Calculated properties

With harmonic transition-state theory on optB88-vdW//rev-vdW-DF2, we obtain for the reaction Ti(CH3NCH2)* → Ti* + CH3NCH2* on Si-terminated C54-TiSi2(111) (remark: the same calculation in rev-vdW-DF2 missed its lab check on barriers; the saddle has no imaginary mode on a rigid slab; an earlier saddle may be higher) a log10 k_f(200 °C) in s⁻¹ of 2.8, a log10 k_f(300 °C) in s⁻¹ of 4.4, a log10 k_f(400 °C) in s⁻¹ of 5.5 and a log10 of the backward rate constant in site⁻¹ s⁻¹ at 300 °C and unit coverages of 7.1.

With r2SCAN, we obtain for a Si vacancy defect near the (001) Si/Si3N4 interface (d = 1.1 Å into Si from interface 2, site coordinated by 2 N and 2 Si atoms) (remark: one site in one model; includes a wider rearrangement of the stack; the same calculation in HSE06 missed its lab check) a +2/-1 trap level above the silicon valence band edge of 0.37 eV and a -1/-2 trap level above the silicon valence band edge of 0.63 eV.